{"formula": "amorphous Ga-Zn oxide (Ga:Zn = 1:1)", "case": "Zn atom (bonded to 4 O at 1.86 to 2.11 Å), defect-free, quenched sample 4", "xc": "HSE06 on r2SCAN geometries", "remark": "such values missed their lab check; a learned potential made the glass", "⁶⁷Zn quadrupolar coupling constant C_Q [MHz]": -33.9}
{"formula": "amorphous In-Zn oxide (In:Zn = 1:1)", "case": "O atom (bonded to 2 In and 2 Zn at 2.00 to 2.20 Å), defect-free, quenched sample 6", "xc": "HSE06 on r2SCAN geometries", "remark": "such values missed their lab check; a learned potential made the glass", "C_Q(¹⁷O) [MHz]": 3.58}
{"formula": "an antiparallel bilayer of CdI2-type ZnCl2 sliding from AbC AcB to AbC BaC stacking", "case": "sites lettered from the bottom, anions in capitals", "xc": "DFT-LDA", "remark": "not checked against measurements", "shear DW energy (FK model) [eV/nm]": 0.383, "FK-model line energy of a tensile stacking boundary [eV/nm]": 0.674, "tensile soliton width (Frenkel-Kontorova model) [nm]": 6.21}
{"formula": "gaseous GeClBr3", "case": "name: tribromochlorogermane", "xc": "binary-encounter-Bethe (BEB) theory on G0W0 levels//ωB97X-D3(BJ)", "remark": "not checked against measurements", "electron collisional ionisation rate coefficient in a Maxwellian plasma with kT_e = 2 eV [m³/s]": 4.4e-16, "electron collisional ionisation rate coefficient in a Maxwellian plasma with kT_e = 3 eV [m³/s]": 4.1e-15, "electron collisional ionisation rate coefficient in a Maxwellian plasma with kT_e = 5 eV [m³/s]": 2.8e-14, "electron collisional ionisation rate coefficient in a Maxwellian plasma with kT_e = 10 eV [m³/s]": 1.4e-13}